First-principles data

second transition state for cleavage of the Si-N bond in the silicon nitride cluster model Si(NH2)2(OH)-NH2 by aqueous H2F3⁻, 3 further explicit waters, etchant at 1 mol/L, associative path; at this point: Si-N breaks
functional: ωB97M-V/SMD//B3LYP-D4
Si-N Wiberg bond order (bond to the leaving group): 0.08
intrinsic atomic orbital charge on the central Si: 1.88 e
intrinsic atomic orbital charge on the leaving N: -0.86 e

Si(OH)3-NHSiH3 Si3N4 model cluster at the second transition state of its Si-N bond hydrolysis in pure water, 6 further explicit waters, in pure water, associative path; at this point: Si-N breaks
functional: ωB97M-V/SMD//B3LYP-D4
Si-N Wiberg bond order (bond to the leaving group): 0.20
intrinsic atomic orbital charge on the central Si: 1.84 e
intrinsic atomic orbital charge on the leaving N: -0.97 e

third transition state in the aqueous cleavage of the Si-N bond of Si(OSiH3)3-NHSiH3 (a cluster model of silicon oxynitride) by water (helped by NH3), 3 further explicit waters, etchant at 1 mol/L, associative path; at this point: H transfer
functional: ωB97M-V/SMD//B3LYP-D4
Si-N Wiberg bond order (bond to the leaving group): 0.57
intrinsic atomic orbital charge on the central Si: 1.83 e
intrinsic atomic orbital charge on the leaving N: -1.02 e

second TS of H3PO4-promoted hydrolytic Si–N bond scission in aqueous SiF3-NHSi(CH3)3 (a molecular model of SiCN), 3 further explicit waters, etchant at 1 mol/L, associative path; at this point: H transfer
functional: ωB97M-V/SMD//B3LYP-D4
Si-N Wiberg bond order (bond to the leaving group): 0.68
intrinsic atomic orbital charge on the central Si: 1.97 e
intrinsic atomic orbital charge on the leaving N: -1.09 e

first transition state in the aqueous cleavage of the Si-N bond of Si(NHSiH3)2(OH)-NHSiH3 (a cluster model of silicon nitride) by HO2⁻ (keeping its O-O bond), 3 further explicit waters, etchant at 1 mol/L, associative path; at this point: Si-O forms
functional: ωB97M-V/SMD//B3LYP-D4
Si-N Wiberg bond order (bond to the leaving group): 0.78
intrinsic atomic orbital charge on the central Si: 1.74 e
intrinsic atomic orbital charge on the leaving N: -1.17 e
Si-O Wiberg bond order (forming bond): 0.20

third transition state in the aqueous cleavage of the Si-N bond of Si(OH)-NH at a corner of the cage Si4(NH)6, whose other corners bear H (a cluster model of silicon nitride) by H3PO4, 3 further explicit waters, etchant at 1 mol/L, associative path; at this point: Si-N breaks
functional: ωB97M-V/SMD//B3LYP-D4
Si-N Wiberg bond order (bond to the leaving group): 0.20
intrinsic atomic orbital charge on the central Si: 1.81 e
intrinsic atomic orbital charge on the leaving N: -0.99 e

TS3 of the aqueous Si(NHSiH3)F2-NHSiH3 + HF reaction (Si–N cleavage, cluster model of SiN_x), 3 further explicit waters, etchant at 1 mol/L, associative path; at this point: Si-O forms
functional: ωB97M-V/SMD//B3LYP-D4
Si-N Wiberg bond order (bond to the leaving group): 0.48
intrinsic atomic orbital charge on the central Si: 1.93 e
intrinsic atomic orbital charge on the leaving N: -0.94 e
Si-O Wiberg bond order (forming bond): 0.09

the fourth intermediate in the aqueous cleavage of the Si-N bond of Si(NH2)2F-N(SiH3)2 (a cluster model of silicon nitride) by H2PO4⁻, 3 further explicit waters, etchant at 1 mol/L, associative path; at this point: adduct
functional: ωB97M-V/SMD//B3LYP-D4
Si-N Wiberg bond order (bond to the leaving group): 0.44
intrinsic atomic orbital charge on the central Si: 1.79 e
intrinsic atomic orbital charge on the leaving N: -1.09 e